| Compound | Case | Method | Remark | Result |
|---|---|---|---|---|
| substitutional chlorine impurity (Cl_O) in amorphous In-Ga-Zn-O of composition In:Ga:Zn = 5:1:3 | O site originally coordinated by Zn (2.10 Å) and three In (2.10, 2.12 and 2.33 Å) | HSE | a learned potential made the glass; not checked against measurements; one site in one model | V_O filling energy per ½Cl2 (charge 0 vacant, +1 occupied, ε_F at the CBM, negative if energy is released) -1.85 eV; V_O filling energy per ½Cl2 (charge +2 vacant, +1 occupied, ε_F at the CBM, negative if energy is released) -1.41 eV |
| N on O's site in amorphous In-Ga oxide (In:Ga = 1:5) | at an O site originally bonded to Ga at 1.83 Å, Ga at 1.95 Å, Ga at 1.95 Å | DD-PBE0 | a learned potential made the glass; not checked against measurements, and a related check on crystals missed; one site in one model | V_O filling energy per ½N2 (charge 0 vacant, -1 occupied, ε_F at the CBM, negative if energy is released) -0.77 eV; V_O filling energy per ½N2 (charge +2 vacant, -1 occupied, ε_F at the CBM, negative if energy is released) -1.69 eV |